SiGe5N8 (Pm) (+1% biaxial strain in the (001) plane) was studied in HSE06@PBE, where its calculated band gap equals 3.4 eV. NaAuC2N2 (R-3) was studied in DFT-PBEsol, where its calculated band gap equals 1.2 eV. Within HSE06@PBE, In2AlAs3 (Imm2) (on the lattice of In2AlP3) is found to have a calculated band gap of 1.7 eV. Within GFN1-xTB (tight binding), Chevrel-phase InMo6Se8 is found to have a calculated band gap of 0.0 eV. When it is measured, the band gap is 0 eV (Mo6PbS8 type, a metal, no gap). Within DFT-r2SCAN, TaVO5 (Pm) (at 5 GPa) is found to have a calculated band gap of 0.9 eV. rhombohedral SnZn2GeO6 (R3, No. 146) was studied in HSE06@PBE, where its calculated band gap equals 3.9 eV. Within DFT-HSE06, rhombohedral Zn3Mg2Se5 (R3m, No. 160) is found to have a calculated band gap of 2.5 eV. MgHfY2 (Pmm2) (at 8 GPa) was studied in DFT-PBE, where its calculated band gap equals 0.0 eV. Within GW (G0W0 from LDA), cuprite cuprous oxide is found to have a calculated band gap of 1.3 eV. In experiments on it, the band gap is 2.2 eV (cuprite). Within DFT-PBEsol, tetragonal Co6TiCdC2 (P4/mmm, No. 123) is found to have a calculated band gap of 0.0 eV. Within DFT-PBE, hexagonal CrHfN2 (P-6m2, No. 187) (lattice fixed to that of HfMoN2) (remark: doubtful) is found to have a calculated band gap of 0.0 eV. Within PW91, orthorhombic PbSn2In3Li2 (Pmmm, No. 47) (-0.75% biaxial strain parallel to (001)) is found to have a calculated band gap of 0.0 eV.